Calculated properties

- monoclinic ZrO2 in P21/c, #14, carbon incorporated on the oxygen sublattice adjacent to germanium incorporated on the zirconium sublattice, charge -1, spin 1/2, on the O site with 4 Zr at a mean 2.21 Å, about C1 symmetry, nucleus: O with 3 Zr at 2.05 to 2.17 Å, 3.09 Å from the atom with the most spin: DD-PBE0 on HSE06 geometries (remark: this charge is never the stable one) isotropic hyperfine interaction with the oxygen-17 nucleus -6.34 MHz, anisotropic ¹⁷O hyperfine coupling constant b (A∥ = a + 2b) -3.34 MHz, quadrupolar coupling constant χ of oxygen-17 -0.71 MHz, spin-up minus spin-down electron count in the atom's Voronoi cell 0.025 electrons